Calculated properties

When Sc6Sn2N (Fm-3m) is calculated with PET-MAD-S 1.6 (machine-learned potential), the Hill-averaged shear modulus G_H is 31.26 GPa, the Young's modulus (Voigt–Reuss–Hill average) is 82.24 GPa, the single-crystal elastic constant C11 is 97.75 GPa, the single-crystal elastic constant C12 is 62.44 GPa, the single-crystal elastic constant C44 is 45.82 GPa and the Hill-averaged Poisson ratio is 0.315.
When Ge4MoTi (No. 12) is calculated with DFT (LDA), the density of states within about 0.4 eV of the Fermi energy is 0.395 states/eV per atom.
When a (001)-oriented Bi2GaIn8 surface (No. 71) (film 8.1 angstroms in thickness) is calculated with DFT-HSE06, the density of states within about 0.2 eV of the Fermi energy is 0.500 states/eV per atom.
When a neutral In vacancy (site 1 of 3) in Pd6CuIn5 (C2/m) (24-atom cell) is calculated with DFT-r2SCAN, the density of states within about 0.4 eV of the Fermi energy is 0.365 states/eV per atom.
When Cd substituting for Ca in CaGe2PtSi (No. 107) (1-in-5 replacement) is calculated with r²SCAN+SOC, the substitution energy is 3.35 eV.
When a (11-20)-oriented CoMoNi surface (No. 156) (film 5.2 angstroms in thickness) is calculated with TM, the WF is 4.32 eV.
When bulk O2Pb (β, P42/mnm) is measured, the optical gap is 1.7 eV. We ran SG4 on a (110)-oriented pyrite-type O2Pb surface (film 7.6 angstroms in thickness) and found that its calculated bandgap energy is 0.21 eV.
We ran DFT-r2SCAN on GeInO3 (No. 162) and found that its calculated bandgap energy is 1.88 eV.
When a neutral missing Br atom (20-fold site) in AgBi3Br2O4 (No. 38) (periodic cell with 30 atoms) is calculated with DFT-HSE06, the calculated maximum gap around the Fermi energy is 2.570 eV and the calculated E_LUMO − E_HOMO is 0.000 eV.
We ran DFT-PBEsol on a (11-20)-oriented PSeYZr surface (No. 160) (film 3.8 angstroms in thickness) and found that its surface energy σ is 1.31 J m⁻².
We ran HSEsol on a (10-11)-oriented GaIn2Sr4 surface (No. 166) (film 4.8 angstroms in thickness) and found that its calculated bandgap energy is 0.00 eV.
We ran DFT-r2SCAN on Ge substituting for Cu in rhombohedral CuLaO3 (1-in-8 replacement) (remark: doubtful) and found that its substitution energy is -3.47 eV.
When a (110)-oriented Cl2IRbSn surface (No. 11) (film 9.2 angstroms in thickness) is calculated with DFT-PBEsol, the calculated bandgap energy is 2.97 eV.
We ran DFT (LDA) on a neutral H interstitial in Hf4Se5Te3 (Pm) (24-atom cell) and found that its calculated E_LUMO − E_HOMO is 0.000 eV.
When a (010)-oriented ordered W0.5Mo0.5Ge2 surface (No. 65) (film 4.1 angstroms in thickness) is calculated with PET-OMAD-S (machine-learned potential), the surface energy σ is 1.64 J m⁻².
We ran r²SCAN+rVV10 on a (100)-oriented CaCr2O8Sr surface (No. 119) (film 7.4 angstroms in thickness) and found that its calculated bandgap energy is 2.91 eV.
We ran DFT-r2SCAN on Zn substituting for Ga (site 2 of 2) in Al3Ga2In3N8 (No. 35) (1-in-4 replacement) and found that its calculated maximum gap around the Fermi energy is 1.225 eV and its calculated E_LUMO − E_HOMO is 0.000 eV.
We ran DFT-r2SCAN on MgPtZn (F-43m) and found that its bulk modulus is 94 GPa.
When FeCo2Ni4 (R3m) is calculated with DFT-PBEsol, the mean atomic volume is 10.5 Å³/atom.
When Ba substituting for Sr (site 3 of 3) in delta-O3SiSr (1-in-6 replacement) is calculated with DFT-r2SCAN, the unit-cell parameter a is 6.939 Å, the lattice parameter b is 6.941 Å, the c lattice constant is 9.782 Å, the average distance from the dopant site to its 6 nearest neighbors is 2.787 Å and the relative change in mean atomic volume is 0.953 %.
When the (110) surface of RuFe2Al3 (P4/mmm) (4.1 Å film) is calculated with DFT-HSE06, the WF is 4.71 eV.
We ran DFT-r2SCAN on Au substituting for Cd in CdGe2O5 (No. 2) (1-in-4 replacement) and found that its calculated maximum gap around the Fermi energy is 1.084 eV and its calculated E_LUMO − E_HOMO is 1.084 eV.
We ran PET-OMat-S (machine-learned potential) on CoMg7Zn (No. 174) and found that its formation energy is 0.04 eV atom⁻¹.
We ran DFT-r2SCAN on a (100)-oriented O4VYb surface (No. 141) (film 7.0 angstroms in thickness) and found that its magnetic moment per atom is 0.17 μ_B/atom.